Simulation summary

With GW (G0W0 from HSE06), we obtain for SnSi3 (R3m) a computed lowest direct bandgap of 1.166 eV.
Calculations on calcium tungstate (I4₁/a, No. 88) (uniaxially strained by -1% along [001]) with r2SCAN+D3(BJ) yield a computed lowest direct bandgap of 4.597 eV.